Q: What does r²SCAN+rVV10 give for Zn4Te3Se (space group #215)?
A: The net magnetic moment μ is 0.0 μB per atom.

Task: estimate the r2SCAN meta-GGA result for BaAg6Al4Ge2O12 (space group C2/m).
Answer: net magnetic moment μ 0.0 μB per atom